DFT results

We ran r2SCAN+rVV10 on aluminum at the gallium position (site 3 of 3) in InGa7Sb8 (indium gallium antimonide) (Fmm2) (dopant: Al, 7.14%) and found that its theoretical largest gap near EF is 0.476 eV and its theoretical occupied-unoccupied gap is 0.476 eV. We ran optB88-vdW on In substituting for Zn in La2Rh3Zn (R-3m) (1 in 4) and found that its density of states within about 0.4 eV of the Fermi energy is 0.475 states/eV per atom.